Task: estimate the ωB97X-D3(BJ) result for the product complex of the gas-phase silylation MnCp2 + SiH4 → Mn(SiH3)Cp + CpH (sextet).
Answer: Mn-C distance (bond that the reaction breaks) 2.76 Å, Mn-C Mayer bond order (bond that the reaction breaks) 0.34, H-Si distance (bond that the reaction breaks) 2.71 Å, H-Si Mayer bond order (bond that the reaction breaks) 0.00, Mn-Si distance (bond that the reaction forms) 2.51 Å and Mn-Si Mayer bond order (bond that the reaction forms) 0.90